Simulation summary

According to r2SCAN+rVV10, a short-circuited Pd(110)/wurtzite Al0.67Sc0.33N(0001)/Pd(110) capacitor (N = 8 cation planes, ordered zigzag-chain alloy, fcc Pd electrodes strained to the film, atomically sharp single-domain model, at the interface P is directed toward) (remark: not checked against measurements; the electrode is strained by up to 5.6%; an electrode reconstructed) has an interfacial Sc–Pd contact density (Sc in the film, Pd in the electrode) of 15.7 per nm², a minimum distance between Sc in the film and Pd in the electrode of 2.64 angstrom and an average Sc–Pd contact length (Sc in the film, Pd in the electrode) of 2.99 angstrom.